{"compound": "Fe2OBr4", "space_group": "C2/m, No. 12", "method": "r2SCAN+U", "E_f [eV atom⁻¹]": -0.85}
{"compound": "Cs3HgMn2Br9", "space_group": "R3m, No. 160", "method": "r2SCAN+U+rVV10", "E_f [eV atom⁻¹]": -1.48}